We ran RPBE on a melt-quenched TaN film of about 20 Å thickness between two fcc Ir(111) crystals (most stable of 3 small sampled cells, bottom-to-top order, close-packed rows aligned, the two electrodes aligned) (remark: the same calculation in r2SCAN missed its lab check; a learned potential made the glass) and found that its W_sep (rigid) at the weakest rigid cut is 3.13 J/m², its relaxed work of separation at the weakest rigid cut is 2.90 J/m², its W_sep (rigid), lower Ir to TaN is 5.22 J/m² and its unrelaxed Wad, TaN/upper Ir is 5.31 J/m².
We ran LAK on r2SCAN geometries on an O atom (bonded to 2 In and 1 Zn; 3.86 Å from the defect) at interstitial H (charge -1; as H on metal; nearest metals In at 1.8 Å, In at 1.9 Å, Zn at 2.8 Å, Zn at 3.0 Å and Zn at 3.3 Å) in amorphous InGaZnO4 of low density (5.24 g/cm³) (remark: such values missed their lab check; a learned potential made the glass; usually not the lowest form at this charge; includes a lasting rearrangement of the glass) and found that its NQCC C_Q for ¹⁷O is 4.55 MHz.